DFT results

Within the relaxation of a second structure type (r2SCAN+rVV10), MgPo (space group F-43m) is found to have a calculated functional's gap in the rock-salt form of 0.46 eV. zinc-blende cobalt(II) oxide was studied in the relaxation of a second structure type (r2SCAN), where its calculated functional's gap in the rock-salt form equals 0.86 eV.